crystal; symmetry; case; functional; remark; volume [Å³ per atom]
HfN2Zr; Pmma; -; PBE; -; 12.0
AgMo; Cmmm; -1.2% biaxial strain in the (010) plane; PW91; doubtful: it relaxed to a cell whose proportions differ from the given one's by over 8%; 16.3